Within r²SCAN, a neutral gallium-on-rhodium antisite (GaRh) (5-fold site) in Y2Rh3GaGe4 (P-4m2) (30-atom supercell, elemental reference states) is found to have an E_f of 1.03 eV.
Sn substituting for Ge in Ag2HgGeSSe3 (Cm) (1 in 4) was studied in r²SCAN, where its cell length a equals 8.266 angstrom, its lattice parameter b equals 8.352 angstrom, its unit cell dimension c equals 7.284 angstrom, its mean dopant-site bond length (CN = 4) equals 2.522 angstrom and its change in average atomic volume equals 1.579 %.
Within optB88-vdW, a silver substitutional on nickel (AgNi) in Zr2Ir2CoNiAl2 (P-4m2) (1 in every 4 substituted) (remark: doubtful) is found to have a M_tot per cell of 4.563 Bohr magnetons.
Within HSE06, Cu substituting for Mn in θ-MnN (I4/mmm) (1 in 16) is found to have an energy of substitution of 2.70 eV.
Within r²SCAN, the (001) TaV5W6 surface (Immm) (thickness t = 13.0 Å) is found to have a surface energy γ of 3.19 J/m^2.
Within HSE06, the (101) Ag2Cu3 surface (P4/nmm) (thickness t = 11.3 Å) (remark: doubtful: it includes the strain energy of another functional's geometry) is found to have a surface energy γ of 1.09 J/m^2.
Within PBEsol, Ni2AlP (P21/c) is found to have a lowest q = 0 optical phonon frequency ν_opt (minus sign if imaginary) of 134.2 1/cm.
FeCo5Al6 (Cmmm) was studied in HSE06, where its calculated band gap equals 0.00 eV.